Compound & Symmetry & Theory & Volume [Å³ per atom] \\
\hline
NbSSe & P3m1 & GFN1-xTB (tight binding) & 16 \\